Calculated properties

formula, case, functional, remark, result
gas-phase silylation reaction MoF6 + SiHCl3 → Mo(SiCl3)F5 + HF, -, ωB97X-D3(BJ), -, Mo-Si distance (new bond in the first product) 2.53 Å; Mo-Si Mayer bond order (new bond in the first product) 0.85; Hirshfeld charge on the Mo in the first product 0.94 e; H-F distance (new bond in the second product) 0.93 Å; H-F Mayer bond order (new bond in the second product) 0.97
gas-phase reaction MoO2Br2 + SiH(OSiH3)3 → MoO2(Si(OSiH3)3)Br + HBr, second reactant: a molecular model of a hydride; surface modeled: silica, ωB97X-D3(BJ), "a species has a lower, rearranged form", Mo-Si distance (new bond in the first product) 2.54 Å; Mo-Si Mayer bond order (new bond in the first product) 0.84; Hirshfeld charge on the Mo in the first product 0.73 e
the gas-phase silylation MoBr4 + Si2H6 → Mo(SiH3)Br3 + SiH3Br, -, ωB97X-D3(BJ), -, Mo-Si distance (new bond in the first product) 2.46 Å; Mo-Si Mayer bond order (new bond in the first product) 1.04; Hirshfeld charge on the Mo in the first product 0.41 e; Si-Br distance (new bond in the second product) 2.21 Å; Si-Br Mayer bond order (new bond in the second product) 1.13; Hirshfeld charge on the Si in the second product 0.31 e